Formula & Case & Method & Remark & Result \\
\hline
polar orthorhombic (Pca21) HfO2 with Y on 9.38% of the cation sites and V on 9.38% of the cation sites & stress-free, one quasi-random Hf26Y3V3O64 cell, uniform polarization reversal with oxygen crossing the cation planes, through Pbcm & DFT (PBEsol) & not checked against measurements & switching barrier 119.8 meV per formula unit; energy of the reversed state relative to the start, with the dopants left in place 7.6 meV per formula unit; spontaneous polarization (half the charge switched along c) 79.1 μC/cm² \\
Mg-Ge co-doped wurtzite GaN with 4.17% Mg and 4.17% Ge on the cation sites & 0 GPa, one Ga$_{44}$Mg$_2$Ge$_2$N$_{48}$ quasirandom supercell, lowest of the unconstrained ferroelectric switching paths found, 48 formula units & DFT (PBEsol) & not checked against measurements & switching barrier 108.2 meV per formula unit \\
Be-Ti co-doped wurtzite GaN with 4.17% Be and 4.17% Ti on the cation sites & fully relaxed, one Ga$_{44}$Be$_2$Ti$_2$N$_{48}$ SQS, uniform switching through the layered hexagonal (P6_3/mmc) structure & HSE06 on r2SCAN+rVV10 geometries & not checked against measurements & switching barrier 435.8 meV per formula unit \\
wz-Al$_{0.75}$Sc$_{0.25}$N with O impurities on 6.25% of anion lattice sites, compensated by vacancies on 2.08% of cation lattice sites & Al$_{35}$Sc$_{12}$N$_{45}$O$_3$ SQS (one configuration), (0001) film strained biaxially by +1%, homogeneous +P to -P or reverse switching through the layered hexagonal structure & r2SCAN+rVV10 & not checked against measurements & switching barrier 219.8 meV per formula unit; energy of the reversed state relative to the start, with the dopants left in place 10.3 meV per formula unit \\